Computed values

Within r²SCAN, Be9Nb2Ta(01-12) [R-3m] is found to have a surface energy of 2.71 J/m2.

The (210) surface of CuPt5Se8 [F-43m] was studied in r²SCAN, where its surface energy equals 0.67 J/m2.

Within r²SCAN, the (0001) surface of CsSmO2 [P63/mmc] is found to have a surface energy of 0.36 J/m2.

Within r²SCAN, the (01-14) surface of MnFe4Ga [P3m1] is found to have a surface energy of 2.13 J/m2.